Simulation summary

With rev-vdW-DF2, we obtain for the transition state for F penetration into the Si-terminated ZrSi<sub>2</sub>(021) surface (axes c < a < b, 1.6 F atoms/nm², between its most stable site up to 2.58 Å deep and that 2.58 to 5.16 Å deep) (remark: the saddle leads to a state with a displaced host atom) a F local-mode frequency, lower of two normal to the migration path, host frozen of 193 1/cm and a ν<sub>⊥</sub>(F) (higher of two modes perpendicular to the path, fixed host) of 509 1/cm.
Calculations on the reaction SiH2Cl2* → SiH2Cl* + Cl* on Ni/Si-terminated NiSi(111) precovered with 1.3 iPr-amd per nm² (1.54 nm² cell, iPr-amd: N,N'-diisopropylacetamidinate) with RPBE//rev-vdW-DF2 (remark: not checked against measurements) yield a reaction energy for separately adsorbed reactants and products of -0.80 eV.
With HISS, we obtain for As<sub>Al</sub> in aluminium nitride (AlN) (net magnetization 1 μB (q = -3), 0 μB (q = -4)) (remark: one charge is never the lowest (negative U); an unsure charge correction; such values missed their lab check) a Franck-Condon photoionization energy for electron release from charge -4 of 1.52 eV and a vertical photoluminescence energy for hole capture at charge -4 of 5.10 eV.
With ωB97M-V/C-PCM//B3LYP-D4, we obtain for the breaking of the Y-O bond in a cluster model of Y<sub>2</sub>O<sub>3</sub>, YF<sub>2</sub>(H<sub>2</sub>O)-OY(OH)<sub>2</sub>(H<sub>2</sub>O), on reaction with HF in the aqueous phase (explicit solvation by 3 further H2O, 1 mol dm⁻³ etchant, mechanism in which the metal first coordinates the new ligand) (remark: this method missed its lab check; includes the metal's uptake of water; the metal may hold too few waters; forms with a further bridge, which can be much lower, were left out) a ΔG of the intermediate vs. separated reactants (bond intact, new ligand other than H2O on the metal, 25 °C) of -181.9 kJ/mol, a G<sub>rel</sub>(TS2) at 25 °C (Y–O bond rupture, isolated reactants = 0) of -151.3 kJ/mol and a G<sub>rel</sub> of the product complex (25 °C, reference: infinitely separated reactants) of -125.4 kJ/mol.